Calculated properties

[HSE06 ΔSCF] nitrided SiO2/Si(001), N atom (bonded to 3 Si at 1.74 to 1.79 Å; 3.2 Å from the defect's centre; 2.1 Å into the amorphous SiO2 from the interface) at a Si dangling bond (backed by three Si, a centre of the Pb family) (charge -1; 1.0 Å into the Si from the interface) in a stack (remark: atoms' shifts narrowly missed their lab check; one small model of the interface): N 1s core-electron binding energy (CEBE) from the Si VBM, anchored to one measured line = 397.02 eV
[HSE06 ΔSCF on r2SCAN+rVV10 geometries] Al2O3 (amorphous, 7.2 surface OH per nm²), N atom (bonded to 3 C; one of 2 alike) of intact adsorbed 1,3-dimethylimidazol-2-ylidene, at a coverage of 0.90/nm² (remark: one small patch, and a learned potential made the glass; the surface is metastable, as it has a lower form): BE(N 1s) relative to E_vac of the surface prior to adsorption (single-line experimental calibration) = 406.78 eV
[RPBE ΔSCF on r2SCAN+rVV10 geometries] clean Ir(111) surface, N atom (bonded to H, and to 3 Ir of the surface) of intact adsorbed NH, at a coverage of 0.98/nm²: nitrogen 1s electron binding energy below the Fermi level after calibration against a single experimental peak = 398.15 eV
[r2SCAN ΔSCF on r2SCAN+rVV10 geometries] SiO2 (amorphous, 4.1 surface OH per nm²), N atom (bonded to 2 C and Al, and to Si of the surface) of intact adsorbed Al(NMe2)3, at a coverage of 0.69/nm² (remark: its lab check passed, but had no case like this; one small patch, and a learned potential made the glass; the surface is metastable, as it has a lower form; at best metastable, as a reacted form is lower): BE(N 1s) relative to E_vac of the surface prior to adsorption (single-line experimental calibration) = 404.29 eV